At the PBE+D3(BJ) level, α-zirconium nitride chloride in Pmmn, orthorhombic (remark: doubtful) shows a directionally averaged hole effective mass (harmonic mean) of 0.671 m_0.
According to GFN1-xTB (tight binding), a sheet of PtSe2 (+1.2% uniaxial strain in its plane, at right angles to a shortest lattice vector) has a directionally averaged hole effective mass (harmonic mean) of 1.922 m_0, an E_strain of 0.831 meV per atom and a uniaxial membrane stress (negative in compression) of 0.559 N/m.
According to DFT-PBEsol, bismuth thiophosphate in I-4, tetragonal (remark: doubtful) has a directionally averaged hole effective mass (harmonic mean) of 0.689 m_0.
According to DFT-PBE, TiCs4GeCl12 in R-3m, rhombohedral (at 2 GPa) (remark: doubtful) has a directionally averaged hole effective mass (harmonic mean) of 1.777 m_0.
At the GLLB-SC level, a sheet of ordered MoS1.5Te0.5 (strained -1.5% along both in-plane axes) shows a directionally averaged hole effective mass (harmonic mean) of 4.545 m_0.
According to rVV10, tantalum oxytribromide in C2/m, monoclinic (remark: doubtful) has a directionally averaged hole effective mass (harmonic mean) of 0.961 m_0.
At the DFT-r2SCAN level, lanthanum ferrite in R3m, rhombohedral (remark: doubtful) shows a directionally averaged hole effective mass (harmonic mean) of 0.695 m_0.
According to DFT (LDA), AlCdS2Cl in P2/m, monoclinic (constrained to the CdScS2Cl lattice) (remark: doubtful) has a directionally averaged hole effective mass (harmonic mean) of 1.162 m_0.
According to DFT-PBE, Li2SbNbO6 in R-3, rhombohedral has a directionally averaged hole effective mass (harmonic mean) of 2.220 m_0.
According to rSCAN, ordered PbZr0.5Hf0.5Se3 in Cm, monoclinic has a directionally averaged hole effective mass (harmonic mean) of 0.466 m_0.
At the mBJ level, Sc2InGaO6 in P-3m1 shows a directionally averaged hole effective mass (harmonic mean) of 1.091 m_0.
According to DFT-r2SCAN, ordered CdSe0.25Te0.75 in P3m1, trigonal (+2% (0001) biaxial strain, out-of-plane dimension fixed) has a directionally averaged hole effective mass (harmonic mean) of 0.229 m_0 and a mean in-plane normal stress in the tension-positive convention of 1.771 GPa.